crystal & functional & remark & 0 K thermochemical threshold energy [eV] \\
\hline
gas-phase dipolar dissociation e⁻ + SF → S⁺ + F⁻ + e⁻ & PBE0-D3(BJ)//ωB97X-D3(BJ) & not checked against measurements & 10.81 \\
the gas-phase dissociative ionization e⁻ + Ga(NH2)3 → Ga(NH2)2 + NH2⁺ + 2 e⁻ & r²SCAN-D4//ωB97X-D3(BJ) & not checked against measurements & 14.65 \\
RuH(PF3)3⁺ + H + 2e⁻ channel in electron ionization of gaseous RuH2(PF3)3 & PBE0-D3(BJ)//ωB97X-D3(BJ) & not checked against measurements & 10.24 \\
the gas-phase dissociative ionization e⁻ + Co(C2H4) → Co + C2H4⁺ + 2 e⁻ & B2GP-PLYP-D3(BJ)//ωB97X-D3(BJ) & not checked against measurements; a ground state's spin is unsure & 10.40 \\
gas-phase dissociative electron attachment e⁻ + GaMe2(iPr) → GaMe2 + iPr⁻ & PBE0-D3(BJ)//ωB97X-D3(BJ) & not checked against measurements & 3.07 \\
electron-induced dipolar dissociation of gaseous AlCl(NCO) into Cl⁻ and Al(NCO)⁺ & r²SCAN-D4//ωB97X-D3(BJ) & not checked against measurements & 8.67 \\
gas-phase dissociative electron attachment e⁻ + SiH2(OMe2) → SiH2⁻ + Me2O & r²SCAN-D4//ωB97X-D3(BJ) & not checked against measurements & -0.47 \\
the gas-phase ion-pair formation e⁻ + Al(SH)2 → Al(SH)⁺ + SH⁻ + e⁻ & CCSD(T)//ωB97X-D3(BJ) & not checked against measurements & 8.59 \\